Simulation summary

We ran transition-state theory on optB88-vdW//r²SCAN+rVV10 (no better than guessing on published processes) on the initial uptake of bis(cyclopentadienyl)ruthenium after the inhibitor aniline (100 Pa; a layer with a one-molecule gap in each cell wherever it stays) on pristine Cu(111) against a methylated amorphous SiO2 model of SiOCH bearing 2.8 Si-CH3 and 1.4 OH groups per nm² (precursor at 10 Pa) (remark: r2SCAN+rVV10 missed its lab check on sticking probabilities; first steps on ideal surfaces, not a film's selectivity; one patch of a glass that a learned potential made; the slab may have a lower form; this approach missed its lab check on selectivity; uptake on Cu(111) is rough; uptake on SiOCH is rough) and found that its log10 of the uptake rate on Cu(111) over that on SiOCH (150 °C) is 11.2, its log10 of the uptake rate on Cu(111) over that on SiOCH (250 °C) is 8.3 and its log10 of the uptake rate on Cu(111) over that on SiOCH (350 °C) is 6.5.